TM run on Os2O2BrCl3 [C2] (remark: doubtful: it includes the strain energy of another functional's geometry) finished: energy of mixing from OsOCl2 and OsOBr2 in the Immm structure = 2.201 meV/atom
rev-vdW-DF2 run on Os2O2Br3Cl [C2, No. 5] finished: energy of mixing from OsOCl2 and OsOBr2 in the Immm structure = 2.260 meV/atom